DFT results

Crystal & Case & Theory & Remark & Result \\
\hline
aqueous complex formation ([Ni(H$_{2}$O)$_{6}$]^2+ + CHN$_{4}$^- = [Ni(CHN$_{4}$)(H$_{2}$O)$_{5}$]^+ + H$_{2}$O) & ligand, in any protonation state: tetrazolate & ωB97M-V/SMD//B3LYP-D4 with 12 explicit outer waters & this method missed its lab check; the method's mean absolute error on like measurements is 1.8 log units & log10 of the stability constant at 25 °C 3.5; standard Gibbs free energy of reaction at 25 °C -19.7 kJ mol⁻¹ \\
the gas-phase reaction MoO2Br2 + SiH(NH2)3 → MoH(O)(OSi(NH2)3)Br2 & second reactant: a molecular model of a hydride on nitride; surface modeled: silicon nitride & r2SCAN-D4//ωB97X-D3(BJ) & not checked against measurements; the new group bends back onto the metal, which a surface may not allow & enthalpy change of the reaction at 298 K -101.8 kJ mol⁻¹ \\
amorphous In-Ga-Zn-O (In:Ga:Zn = 4:2:3) & O atom (bonded to 1 In, 1 Ga and 1 Zn at 1.89 to 2.08 Å), sample 1, generated by quenching, no defect introduced & DFT-r2SCAN & such values missed their lab check; a learned potential made the glass & ¹⁷O QCC (C_Q) -2.15 MHz; electric-field-gradient (EFG) asymmetry η 0.84 \\
O vacancy in a sandwich of monoclinic HfO$_{2}$(001) between Ti$_{3}$AlC(001) electrodes & mixed Hf/Ti site (2 Hf, 1 Ti), 2.0 Å from the electrode's outermost plane at interface 1, 7.5×10¹³ cm⁻² & LAK & one site in one model; only its sign was checked against measurements & shift of the metal/oxide barrier for electrons (positive toward higher effective work function) 0.18 eV \\
gas-phase reaction Co(CO)2(NO)(OH2) → Co(CO)2(NO) + H2O & - & PBE0-D3(BJ) & this method missed its lab check & BDE_298 51.5 kJ mol⁻¹; molar reaction entropy Δ_rS_m at 298 K and 1 bar 132 J/(mol K) \\
amorphous Al$_{2}$O$_{3}$ surface with an OH density of 7.2 nm⁻² & reaction O-H* + MoOF4 → O-MoOF3* + HF at a full inhibitor layer of aniline (bound by aniline + OH* → C6H6N* + H2O; 4.5 per nm²), less one molecule per cell,, in-plane cell area 1.11 nm² & r2SCAN+rVV10 & one patch of a glass that a learned potential made; the slab has a lower form & H–F distance between the reacting atoms in the transition state 1.13 angstrom; Mo–O distance between the reacting atoms in the transition state 2.38 angstrom; O–H distance between the reacting atoms in the transition state 1.26 angstrom; Mo–F distance between the reacting atoms in the transition state 2.18 angstrom \\
H interstitial defect in a low-density amorphous InGaZnO$_{4}$ network (5.24 g cm⁻³) & averaged over sites, E$_{F}$ = CBM, ½H$_{2}$ reference & HSE06 (relaxed in HSE06) & a learned potential made the glass; not checked against measurements; some of its traps are shallow in r2SCAN, and may ionise in a larger cell & E$_{form}$, charge state -1 0.17 eV \\
gas-phase ion-pair formation e⁻ + n-C3F7OCH3 → n-C3F7⁻ + OCH3⁺ (rearranged) + e⁻ & parent molecule: heptafluoropropyl methyl ether & PBE0-D3(BJ)//ωB97X-D3(BJ) & not checked against measurements & thermochemical threshold at 0 K 9.63 eV \\
non-crystalline Si$_{2}$N$_{2}$O with functional groups at areal densities of 1.7 nm⁻² (NH$_{2}$), 3.4 nm⁻² (OH) and 3.4 nm⁻² (NH) & etch step (*NH)2(*O)SiF + H2O(g) → (*NH)(*O)SiF(OH) + *NH2 (H2O breaking the Si-N back bond), cleaving the 1.71 Å bond of the Si initially bound to F, O, N and N at 1.59, 1.64, 1.69 and 1.71 Å, respectively, 1.18 nm² slab cell & rev-vdW-DF2//r2SCAN+rVV10 & r2SCAN+rVV10 missed its lab check on barriers; its edge-sharing tetrahedra may be unusually reactive; one patch of a glass that a learned potential made; one site of one small amorphous model; the surface is metastable, as it has a lower form & E(TS) − E(adsorbed reactants) 1.28 eV; E(TS) − E(separated reactants) 0.79 eV; activation energy of the reverse reaction 1.69 eV \\
MoF$_{4}$⁻ + O dissociation channel of electron attachment to an isolated MoOF$_{4}$ molecule & - & PBE0-D3(BJ)//ωB97X-D3(BJ) & not checked against measurements & thermochemical threshold at 0 K 3.31 eV \\
the reaction Co(iPr-dad)2* → Co(CH3CH(CH3)NCHCNCH(CH3)CH3)(iPr-dad)* + H* on Co/Si-terminated CoSi(100) & iPr-dad: 1,4-diisopropyl-1,4-diazabutadiene & RPBE//rev-vdW-DF2 & an adsorbed state has a lower form, perhaps behind a barrier; the reactant is unbound in this method, so this means little & reaction barrier measured from the adsorbed reactant 0.31 eV \\
Si(110), with one H on each top Si atom & etch step (*Si)(*SiH)SiH2 + H(g) → (*Si)SiH3 + *SiH• (H• breaking the Si-Si chain bond; once the site has reacted with 1 H2), 1.25 nm² cell & rev-vdW-DF2//r2SCAN+rVV10 & not checked against measurements; other bonds change too & ΔE (separated reactants → product) -0.46 eV \\
an isolated pair of neutral Be and Cu atoms & lowest electronic state found, relative to the separate atoms & scalar-relativistic Hartree-Fock & not checked against measurements & two-body interaction energy at 0.35 Å separation 652.9 eV; two-body interaction energy at 0.4 Å separation 466.7 eV; two-body interaction energy at 0.45 Å separation 343.9 eV; two-body interaction energy at 0.5 Å separation 257.1 eV; two-body interaction energy at 0.6 Å separation 145.4 eV; two-body interaction energy at 0.7 Å separation 83.76 eV \\
gaseous IrHF & name: fluorohydridoiridium & PBE0-D3(BJ)//ωB97X-D3(BJ) & not checked against measurements & anion vertical detachment energy 2.67 eV \\
the reaction Ru(cymene)(chd)* + O* → Ru(cymene)* + cyclo[CH(O)CH2CH2CHCHCH]* on Ru(0001) & chd: 1,3-cyclohexadiene, cymene: p-cymene & RPBE//rev-vdW-DF2 & the path may rise further; the barrier may be too low, as DFT didn't follow the whole path; only an estimate, as no saddle converged & E$_{TS}$ − E$_{IS}$, with the reactants adsorbed separately as the initial state 2.15 eV \\
gas-phase ion-pair formation e⁻ + Ir(C5Me5)(CO)2 → Ir(CO)2⁻ + C5Me5⁺ + e⁻ & - & ωB97M-V//ωB97X-D3(BJ) & not checked against measurements; far from the other functionals & thermochemical threshold at 0 K 9.28 eV \\
bare Rh(111) surface & surface Rh atom (bonded to H and 9 Rh, and to Ge of the adsorbate; 0.1 Å above the adsorbate-free surface's top heavy atom; one of 3 alike) beside reacted GeH4 (split into GeH (on Rh) and 3 × H (on Rh)), adsorption density 1.01 nm⁻² & RPBE ΔSCF on r2SCAN+rVV10 geometries & its lab check passed, but had no case like this; other products may be lower & Rh 3d5/2 core-electron binding energy (CEBE) from E$_{F}$ on a scale anchored to one measured line 307.01 eV; ΔBE(Rh 3d5/2) vs. the substrate peak -0.21 eV \\
atomic nitrogen adsorbate on unpassivated RuO$_{2}$(110) & 0.85/nm² coverage & vdW-DF2 & at best metastable, as a reacted form is lower in r2SCAN+rVV10 & shortest bond from adsorbate N to surface Ru 1.63 angstrom \\
bare NiAl(110) surface & C atom (bonded to 3 H and Al; one of 2 alike) of intact adsorbed AlMe2Cl, adsorption density 1.08 nm⁻² & r2SCAN+rVV10 & - & min. C-H bond distance 1.09 angstrom; largest bond length d(C–H) 1.10 angstrom; interatomic distance between bonded C and Al atoms 1.96 angstrom; z − z(top heavy atom of the adsorbate-free surface) 3.3 angstrom \\
gaseous Ru(OMe)3⁺ & triplet, cation of: trimethoxoruthenium & PBE0-D3(BJ)//ωB97X-D3(BJ) & the singlet is spin-contaminated, so the true gap may differ much & triplet-to-singlet electronic energy change 0.24 eV \\
amorphous In-Ga-Zn oxide (In:Ga:Zn = 1:4:1) & Ga atom (bonded to 6 O; 2.80 Å from the defect) at interstitial H (charge -1; as a hydroxyl; nearest metals Ga at 2.4 Å, Ga at 2.4 Å, Ga at 2.4 Å, Ga at 2.5 Å and Ga at 2.8 Å) & HSE06 on r2SCAN geometries & such values missed their lab check; a learned potential made the glass; it may ionize in a larger cell; metals trap two of the electrons, and in HSE06 such forms are almost never as stable as charge +1 & gallium-71 quadrupolar coupling C_Q -14.9 MHz \\
TiCl4 adsorbed on AlN(0001), with OH on three in four of the top Al atoms and H2O on the rest & coverage 1.00 per nm², intact & HSE06-D3//r2SCAN+rVV10 & not checked against measurements; the slab has an unscreened polarization field; the surface is metastable, as it has a lower form; a bond of the surface opens & energy of adsorption, negative when adsorption is favorable -0.64 eV \\
YF$_{3}$ (010) surface & reaction Y* + 3 F* + 3 Hacac(g) → Y vacancy + Y(acac)3(g) + 3 HF(g) at a top Y atom (originally bonded to 8 F), 1.66 nm² slab cell & ωB97M-V//r2SCAN+rVV10 & r2SCAN+rVV10 missed its lab check on which materials etch & overall reaction energy per atom removed 5.03 eV \\
Mg/Ta co-substituted anatase TiO$_{2}$ with 1 Mg and 2 Ta on the Ti sublattice per 8 f.u. & lowest in energy of the configurations sampled, Cm structure relaxed to zero stress, undistorted anatase axes a ≤ b & r2SCAN+rVV10 & not checked against measurements & a-axis lattice constant 3.807 angstrom; unit-cell edge length b 3.813 angstrom; cell parameter along the c axis 9.724 angstrom; formula unit volume V$_{fu}$ 35.29 Å3; largest absolute difference between a cell angle and 90° 0.1 ° \\